Ge(111), with one H on each top Ge atom, etch step (*Ge)GeH2Cl → *GeCl + GeH2(g) (GeH2 leaving), 1.25 nm² cell / HSE06-D3(BJ)//r²SCAN+rVV10 (remark: r2SCAN+rVV10 missed its lab check on barriers; the products lie above the transition state; the saddle covers only part of the step) / activation energy Ea: 1.68 eV / effective barrier (largest energy rise from an earlier to a later state along the pathway, including desorption): 2.35 eV